First-principles data

adlayer of Me-amd on Al/Cu-terminated η2-CuAl(001) (axes b < c < a), 1.48 nm² cell, Me-amd: N,N'-dimethylacetamidinate by r2SCAN+rVV10//rev-vdW-DF2 (remark: not checked against measurements; the surface itself rearranges; at best metastable in rev-vdW-DF2; a forced packing, past saturation; may be far too high, as forms that rebuild the surface were set aside) => mean formation energy per adsorbate at 4.7 per nm², referenced to CH4(g), NH3(g) and H2(g) 4.51 eV
CH3COCHCOCH3 adsorbate layer on the rhodium (100) surface, 1.16 nm² cell, acac: acetylacetonate by rev-vdW-DF2 (remark: not checked against measurements; a forced packing, past saturation) => mean formation energy per adsorbate at 5.2 per nm², referenced to CH4(g), H2O(g) and H2(g) 5.30 eV